When the formation of 2 SiH3* from Si2H6* on Ru(0001) with acac preadsorbed at an areal density of 2.5 nm⁻² (1.59 nm² cell, acac: acetylacetonate) is calculated with rev-vdW-DF2, the length of the breaking Si-Si bond at the TS is 3.50 Å, the magnitude of the imaginary vibrational wavenumber at the saddle point, slab kept rigid is 144 cm⁻¹, the net charge on the adsorbate at the saddle point (Bader partitioning) is 0.38 e and the zero-point energy correction to the forward activation energy is -0.05 eV.
We ran rev-vdW-DF2 on the reaction Si2Cl6* → 2 SiCl3* on Si-terminated tetragonal MoSi2(112) precovered with 3.0 (Cp) per nm² (1.65 nm² cell) (remark: the surface itself rearranges; the layer rearranges into a higher form than its reference, and a lower one may exist; the search may have missed a lower arrangement of the layer; DFT didn't follow the whole path; further bonds break past the saddle) and found that its length of the breaking Si-Si bond at the TS is 2.85 Å, its magnitude of the imaginary vibrational wavenumber at the saddle point, slab kept rigid is 46 cm⁻¹, its net charge on the adsorbate at the saddle point (Bader partitioning) is -1.05 e and its zero-point energy correction to the forward activation energy is -0.05 eV.